Simulation summary

PdAu2Sn6 in #12 | DFT-r2SCAN | absorption of a small sphere in water (400 to 700 nm): 12 μm²/μm³ | absorption of a small sphere in water (700 to 1350 nm): 3.5 μm²/μm³
YTa2Ga4 in #139 | DFT-r2SCAN | absorption of a small sphere in water (400 to 700 nm): 11 μm²/μm³ | absorption of a small sphere in water (700 to 1350 nm): 5.9 μm²/μm³